crystal  symmetry  case  theory  calculated band-gap energy [eV]  lab value
ordered GaP$_{0.5}$Sb$_{0.5}$  P$\bar{4}$m2, no. 115  -  HSEsol  0.8  -
AlPO$_4$  I$\bar{4}$, no. 82  -2% biaxial strain in the (001) plane  HSE06@PBE  7.8  unstrained AlPO4 (phase not stated): optical gap = 8.1 eV